Q: What does B2GP-PLYP-D3(BJ)//ωB97X-D3(BJ) give for the gas-phase dissociation GeH2Ph → GeHPh + H (remark: not checked against measurements)?
A: The bond dissociation energy at 0 K is 2.21 eV.

Q: What does transition-state theory on rev-vdW-DF2//r2SCAN+rVV10 give for aniline adsorbed on amorphous Ta2O5 with 4.7 OH per nm² (1.27 nm² cell) (remark: not checked against measurements; one patch of a glass that a learned potential made; the slab has a lower form)?
A: The Arrhenius activation energy of molecular desorption (250 °C) is 1.22 eV, the log10 of the rate constant of molecular desorption in s⁻¹ (150 °C) is 3.5, the log10 of the rate constant of molecular desorption in s⁻¹ (250 °C) is 6.3, the log10 of the rate constant of molecular desorption in s⁻¹ (350 °C) is 8.2 and the log10 of the rate constant of molecular desorption in s⁻¹ (450 °C) is 9.5.

Task: estimate the ωB97M-V/SMD//B3LYP-D4 result for the cleavage of the Ge–H bond in the germanium cluster model Ge(GeH3)3–H by HF in aqueous solution (3 further explicit waters, etchant at 1 mol/L, direct path with no adduct) (remark: this method missed its lab check; the change with temperature is unreliable; ωB97M-V's barriers for Ge and SiGe are far above those from measured etch rates).
Answer: Gibbs energy barrier at 80 °C (largest rise from the reactants or any minimum reached first) 157.4 kJ/mol and log10 of the Eyring rate per bond in s⁻¹ (80 °C, 1 mol/L of etchant) -10.4

Task: estimate the RPBE ΔSCF on r2SCAN+rVV10 geometries result for a surface Ir atom (bonded to 9 Ir, and to Cl of the adsorbate; 1.2 Å below the adsorbate-free surface's top heavy atom) beside reacted SiMe3Cl (split into C3H9Si (on O) and Cl (on Ir)) on Ir(111) surface with a 1/4 ML (2×2) oxygen overlayer in fcc hollow sites (coverage 0.98 per nm²) (remark: its lab check passed, but had no case like this; other products may be lower).
Answer: core-level Ir 4f7/2 binding energy (from the Fermi level, calibrated to one measured line) 60.57 eV and core-level Ir 4f7/2 binding-energy shift (relative to the substrate's own line) -0.24 eV

Task: estimate the LAK with a full core hole on r2SCAN geometries result for an O atom (of a hydroxyl; neighbours In at 2.18 Å (which has 5 O), In at 2.25 Å (5 O), In at 2.29 Å (6 O); H at 1.007 Å; 1.01 Å from the defect) at interstitial H (charge +1; as a hydroxyl; nearest metals In at 2.5 Å, In at 2.7 Å, In at 2.7 Å, Ga at 2.8 Å and Ga at 2.9 Å) in amorphous In-Ga-O with In:Ga = 3:1 (1 eV broadening, energy scale calibrated to ZnO's measured peak) (remark: not checked against measurements; a learned potential made the glass; includes a lasting rearrangement of the glass).
Answer: peak cross-section of the O K-edge absorption (1st of 2 peaks) 1.23 Mb and peak cross-section of the O K-edge absorption (2nd of 2 peaks) 0.88 Mb

Task: estimate the rev-vdW-DF2 result for the reaction Mo((CH3)3CN)2Cl2(g) → Mo(s) + 2 CH3C(CH2)CH3(g) + N2(g) + 2 HCl(g) (remark: this method missed its lab check, putting depositions too far uphill).
Answer: electronic reaction energy 2.94 eV, reaction free energy with each gas at 1 bar (200 °C) -0.32 eV, reaction free energy with each gas at 1 bar (300 °C) -0.92 eV and reaction free energy with each gas at 1 bar (400 °C) -1.51 eV

Task: estimate the DFT-r2SCAN result for an O atom (bonded to 1 In and 3 Zn; 3.35 Å from the defect) at interstitial H (charge +1; as a hydroxyl; nearest metals Zn at 2.3 Å, Zn at 2.3 Å, Zn at 2.7 Å, Zn at 2.7 Å and Ga at 2.8 Å) in amorphous 2:1:3 indium-gallium-zinc oxide (remark: such values missed their lab check; a learned potential made the glass).
Answer: quadrupole coupling C_Q of ¹⁷O -2.85 MHz and field-gradient asymmetry η 0.19

Q: What does optB88-vdW//r2SCAN+rVV10 give for the reaction O-H* + HfCl4 → O-HfCl3* + HCl at a full inhibitor layer of butylphosphonic acid (bound by BuPO3H2 + OH* → PC4H10O3* + H2O; 3.4 per nm²) on amorphous TiO2 with 4.1 OH per 100 Å² of surface (1.46 nm² cell) (remark: not checked against measurements; a surface atom is drawn up, over an unknown barrier; from a constrained structure, not a true saddle; one patch of a glass that a learned potential made)?
A: The transition-state energy (relative to the separated reactants) is 1.52 eV, the activation barrier (from the adsorbed state) is 3.09 eV and the shift of the transition-state energy by the inhibitor (inhibited less uninhibited surface, each at its best site) is 2.90 eV.

Task: estimate the binary-encounter-Bethe (BEB) theory on Hartree-Fock orbitals with an ωB97M-V threshold result for gaseous ZnH(NH2) (name: amidohydridozinc) (remark: not checked against measurements).
Answer: total electron-impact ionization cross section at 10 eV 0.0989 Å², total electron-impact ionization cross section at 12 eV 0.405 Å², total electron-impact ionization cross section at 15 eV 1.16 Å², total electron-impact ionization cross section at 20 eV 2.39 Å², total electron-impact ionization cross section at 30 eV 4.12 Å² and total electron-impact ionization cross section at 50 eV 5.62 Å²

Task: estimate the PBE0-D3(BJ)/SMD//B3LYP-D4 with 12 explicit outer waters result for the aqueous equilibrium [Hf(OH)2(H2O)6]²⁺ + H3PO4 ⇌ [Hf(HPO4)(H2O)6]²⁺ + 2 H2O (ligand, in any protonation state: phosphate) (remark: not checked against measurements, and ωB97M-V/SMD's mean absolute error on binding constants is 1.8 log units).
Answer: log10 of the equilibrium constant at 25 °C 7.0

Q: What does rev-vdW-DF2 give for Sn substituting for Hf in free-standing monolayer 1T-HfSe2 (remark: such values missed their lab check)?
A: The transition level above valence band (0/-1) is 0.37 eV, the transition level below conduction band (0/-1) is 0.20 eV, the transition level relative to the vacuum level (0/-1) is -5.32 eV, the transition level above valence band (-1/-2) is 0.70 eV, the transition level below conduction band (-1/-2) is -0.13 eV and the transition level relative to the vacuum level (-1/-2) is -4.99 eV.

Task: estimate the r2SCAN+rVV10 result for the (011) surface of polar orthorhombic (Pca21) ZrO2 (polar axis c, with water at a chemical potential of -1.0 eV from a free molecule's energy at 0 K, lowest termination found, mean of both sides, with H⁺ taken off on the polarization's positive face and H⁺ added on its negative one) (remark: this method missed its lab check).
Answer: surface energy 1.19 J/m²

Q: What does DFT-HSE06 give for V_O + 2 H near the a-Al2O3/a-In3GaZn2O8 interface (0.4 Å into the amorphous Al2O3 from interface 2) (remark: one site in one model; shallow levels aren't counted; the passivant doesn't stay bonded at the defect; the defect moves or rebonds away from this site; includes a wider rearrangement of the stack; its depth differs with its charge)?
A: The stable charge with the Fermi level at the VBM of amorphous In3GaZn2O8 is 4 e and the stable charge with the Fermi level at the CBM of amorphous In3GaZn2O8 is 2 e.

Task: estimate the B2GP-PLYP-D3(BJ)//ωB97X-D3(BJ) result for the gas-phase ion-pair formation e⁻ + RhCl2Br → RhCl2⁺ + Br⁻ + e⁻ (remark: not checked against measurements; a ground state's spin is unsure).
Answer: thermochemical threshold energy at 0 K 8.56 eV

Q: What does PBEsol on r2SCAN geometries give for an Ir dopant on a Sc site (IrSc) in scandium trialuminide in Pm-3m (rich limits set by the pure elements or spontaneous vacancies, ignoring other compounds) (remark: not checked against measurements)?
A: The solution energy (Al-rich, Ir from bulk Ir) is -0.40 eV and the solution energy (Sc-rich, Ir from bulk Ir) is 1.49 eV.

Q: What does r2SCAN+rVV10 give for SiMe3(NMe2) adsorbed on Ru(0001), with a quarter layer of O in hcp hollows (2×2) (coverage 0.99 per nm², intact) (remark: not checked against measurements)?
A: The adsorption energy (negative if bound) is -1.21 eV.

Q: What does ωB97M-V/SMD//B3LYP-D4 give for the cleavage of the Si–O bond by aqueous OH⁻ in the Si(OSiH3)2(OH)-OSiH3 cluster model of SiO2 (3 further explicit waters, etchant at 1 mol/L, associative path) (remark: this method missed its lab check)?
A: The gas-phase electronic part of the Gibbs energy barrier at 25 °C is 42.7 kJ/mol, the continuum solvation part of the Gibbs energy barrier at 25 °C is 15.6 kJ/mol, the zero-point part of the Gibbs energy barrier at 25 °C is -0.4 kJ/mol, the thermal enthalpy part of the Gibbs energy barrier at 25 °C is -8.8 kJ/mol and the entropic (-TΔS) part of the Gibbs energy barrier at 25 °C is 22.7 kJ/mol.

Q: What does transition-state theory on HSE06-D3(BJ)//r2SCAN+rVV10 give for HfCl4 adsorbed on a full inhibitor layer of aniline (bound by aniline + OH* → C6H6N* + H2O; 4.2 per nm²), less one molecule per cell, on Cu2O(100) with 5.6 bridging OH per nm² (a model of copper's native oxide) (1.43 nm² cell) (remark: not checked against measurements; with estimated vibrations)?
A: The Arrhenius activation energy of molecular desorption (250 °C) is 1.41 eV, the log10 of the rate constant of molecular desorption in s⁻¹ (150 °C) is 0.5, the log10 of the rate constant of molecular desorption in s⁻¹ (250 °C) is 3.7 and the log10 of the rate constant of molecular desorption in s⁻¹ (350 °C) is 5.8.

Task: estimate the PBE0-D3(BJ) result for gaseous Sc(guan)3 (guan: N,N'-diisopropyl-2-dimethylamidoguanidinato).
Answer: dipole moment 0.00 D, HOMO energy -5.44 eV, calculated HOMO-LUMO gap 5.20 eV, zero-point energy 2286.6 kJ/mol, standard entropy at 298 K 1073 J/(mol K) and harmonic wavenumber of the strongest infrared band 1562 cm-1

Q: What does rev-vdW-DF2 give for adsorbed CH3Cl on Co(0001)?
A: The zero-point energy change on adsorption is 0.02 eV, the net Bader charge on the adsorbate is 0.01 e, the work function change on adsorption (one adsorbate per 0.85 nm²) is -0.91 eV and the highest harmonic wavenumber of the adsorbate is 3084 cm-1.

Q: What does LAK on r2SCAN geometries give for Ga-doped Si (Fd-3m, 2.3×10²⁰ cm⁻³, 0.463 at.% substitutional Ga) (periodic array of neutral dopants, at the undoped r2SCAN lattice, no spin-orbit coupling) (remark: the same calculation in HSE06 missed its lab check)?
A: The optical effective mass (undoped host with as many holes in rigid bands) is 0.349 m_e and the unscreened plasma energy (undoped host with as many holes in rigid bands) is 0.953 eV.

Task: estimate the DFT-HSE06 result for a Si dangling bond (backed by three O) near the interface of SiO2 on the polar faces of 4H-SiC (4.6 Å into the amorphous SiO2 from interface 1, the Si face, (0001), of 4H-SiC against SiO2, total charge 0, reaction: Si-F + H2O → Si-OH + HF) (remark: one path at one site in one model; the bonds that change differ from those named; an end point may not be fully relaxed; not checked against measurements).
Answer: energy of the initial state relative to the neutral passivated site alone and H2O in the gas -0.07 eV, energy of the transition state relative to the neutral passivated site alone and H2O in the gas 1.51 eV and energy of the final state relative to the neutral passivated site alone and H2O in the gas 0.30 eV

Q: What does DFT-r2SCAN give for a freestanding 1.39 nm (110) film of copper in Fm-3m (11 atomic layers)?
A: The density of states at the Fermi level is 0.267 states/(eV atom).

Task: estimate the DFT-PBEsol result for antimony-doped wurtzite GaN (16.7% of cation sites) (stress-free, one quasi-random Ga40Sb8N48 cell, single domain) (remark: not checked against measurements; the gap is narrow, which makes responses unsure).
Answer: piezoelectric constant e33 0.09 C/m², piezoelectric constant e31 -0.05 C/m², piezoelectric constant e15 -0.26 C/m² and piezoelectric constant e31,f of a clamped film -0.08 C/m²

Q: What does r2SCAN+rVV10 give for polar orthorhombic (Pca21) Hf0.5Zr0.5O2 with Ga on 12.5% of the cation sites and Nb on 12.5% of the cation sites (stress-free, one quasi-random Hf12Zr12Ga4Nb4O64 cell, single domain, axis 1 the long one and 3 along the polarization as counted from fluorite)?
A: The clamped-ion elastic constant C33 is 449 GPa.

Task: estimate the RPBE result for the Σ3 (110) twist grain boundary in rock-salt TiN (remark: not checked against measurements).
Answer: work of separation 2.45 J/m²

Q: What does LAK on r2SCAN geometries give for an O atom (bonded to 3 Ga; 3.68 Å from the defect) at interstitial H (charge +1; as a hydroxyl; nearest metals Ga at 2.4 Å, Ga at 2.5 Å, In at 2.6 Å, In at 2.9 Å and In at 3.1 Å) in amorphous In-Ga oxide (In:Ga = 1:2) (remark: such values missed their lab check; a learned potential made the glass)?
A: The quadrupole coupling C_Q of ¹⁷O is 5.12 MHz.

Q: What does r2SCAN-D4//ωB97X-D3(BJ) give for the gas-phase ion-pair dissociation e⁻ + GeF2(NH2)2 → GeF(NH2)2⁺ + F⁻ + e⁻ (remark: not checked against measurements)?
A: The thermochemical threshold energy at 0 K is 9.37 eV.

Task: estimate the RPBE result for nickel monosilicide in Pnma (MnP-type structure, axes b < a < c, in tension along [010], other stresses relaxed) (remark: not checked against measurements; not well converged with the k-mesh, so an early peak may not be real).
Answer: engineering tensile strain at the peak stress 17.5 %

Q: What does LAK on r2SCAN geometries give for an In atom (bonded to 6 O at 2.07 to 2.61 Å) in amorphous 5:1:3 indium-gallium-zinc oxide (defect-free, quenched sample 2) (remark: such values missed their lab check, which had only other elements; a learned potential made the glass)?
A: The quadrupole coupling C_Q of ¹¹⁵In is -278 MHz.

Task: estimate the DFT-r2SCAN result for an O atom (bonded to 2 In and 2 Zn; 2.58 Å from the defect) at interstitial H (charge -1; as H on metal; nearest metals Zn at 1.6 Å, Zn at 1.9 Å, In at 2.5 Å, Zn at 2.7 Å and In at 2.8 Å) in a-InGaZnO4 obtained at a quenching rate of 3 K ps⁻¹ (remark: not checked against measurements; a learned potential made the glass; usually not the lowest form at this charge; includes a lasting rearrangement of the glass; without the cell's charged background, about 0.2 eV higher per unit of positive charge; with the core hole its sign may differ).
Answer: initial-state O 1s binding-energy shift (relative to its element's mean in the defect-free film) 0.00 eV and initial-state O 1s binding-energy shift (relative to the same atom without the defect) -0.12 eV

Task: estimate the DFT-r2SCAN result for indium monoantimonide in F-43m (in tension along [111], other stresses relaxed).
Answer: volume change (at 15% tensile strain) 10.4 %, volume change (at 17.5% tensile strain) 12.8 %, volume change (at 18.8% tensile strain) 14.1 % and volume change (at 20% tensile strain) 15.6 %